DFT results

A neutral Zn-on-Mg antisite defect in Zn2MgS3 (I-4m2) (30-atom cell, from the pure elements) was studied in PBEsol, where its formation energy equals 1.15 eV. The (001) facet of Ta2Hf2C3 (C2/m) (5.3 Å film) was studied in HSE06 (remark: doubtful: it includes the strain energy of another functional's geometry), where its surface energy equals 2.68 J/m². Within HSE06, a Ga dopant on an Al site in AlPt5Si (P4/mmm) (1 in 4) is found to have a density of states within about 0.4 eV of the Fermi level of 0.330 states/eV per atom. Within PBEsol, the (110) facet of Ni3Fr2Te4 (Fmmm) (11.4 Å film) is found to have a work function of 3.24 eV. A neutral Sc interstitial in Sc5GeSe5 (P-1) (33-atom cell, from the pure elements) was studied in r2SCAN, where its formation energy equals -1.45 eV. A thin film exposing the (001) face of BiAuO2 (about 12 Å thick (on the ordered crystal's own axes)) was studied in HISS, where its electron affinity equals 2.96 eV. Within LDA, the (100) facet of stishovite (silica) (10.5 Å film) is found to have an electron affinity of 4.18 eV. As measured, SiO2 (phase not stated) has an electron affinity of 0.9 eV. Within HSE06, the (010) facet of ZnCd2SeTe2 (Cm) (4.4 Å film) is found to have a mean distance to the nearest neighbour of 2.536 Å, a distance between the film's outermost nuclei of 2.905 Å and a shortest distance between two atoms of 2.411 Å. BiAu7Ba2 (P-4m2) was studied in r2SCAN-L, where its density of states within about 0.4 eV of the Fermi level equals 0.327 states/eV per atom. A Cl dopant on a Te site (site 6 of 6) in Zn3HgBe2Te6 (Cm) (1 in 18) was studied in r2SCAN, where its lattice constant a equals 16.12 Å, its lattice constant b equals 4.223 Å, its lattice constant c equals 10.12 Å, its mean distance from the doped site to its 4 nearest neighbours equals 2.761 Å and its change in volume per atom equals 0.432 %. PtK2As2 (C2/c) was studied in BLYP, where its calculated widest gap near the Fermi level equals 0.306 eV and its calculated gap between filled and empty levels equals 0.306 eV. Within HSE06, the (100) facet of PtGeS (Pca21) (8.8 Å film) (remark: doubtful: it includes the strain energy of another functional's geometry) is found to have a surface energy of 1.22 J/m². Within WC, NbTaK2O6 (I4mm) is found to have an energy of mixing from KNbO3 and KTaO3 in the P4mm structure of 2.945 meV/atom. Al2Fe3Ge (P63/mmc) was studied in MS-PBEl, where its density of states within about 0.4 eV of the Fermi level equals 0.421 states/eV per atom, its spin polarisation near the Fermi level equals -34.77 % and its largest spin moment on one atom equals 1.776 μB. The (10-10) surface of Sc4Pd2AgIn (R-3m) (4.1 Å film) was studied in HSE06, where its calculated band gap equals 0.00 eV. RuMoV (P4/nmm) was studied in HSE06, where its density of states within about 0.4 eV of the Fermi level equals 0.481 states/eV per atom.